Calculated properties

r2SCAN meta-GGA run on Ta4CoC2 in P-3m1 finished: formation energy = -0.43 eV/atom
r2SCAN meta-GGA run on AgCdAsO4 in Fdd2 finished: crystal density = 6.25 g/cc, decomposition energy (negative if stable) = -13 meV atom⁻¹, E_coh per atom = 3.78 eV/atom
r2SCAN meta-GGA run on (0 0 1)-oriented DyPdIn5 surface in P4/mmm finished: workfunction = 4.23 eV
r2SCAN meta-GGA run on CaSiSbP in I212121 finished: formation energy = -0.54 eV/atom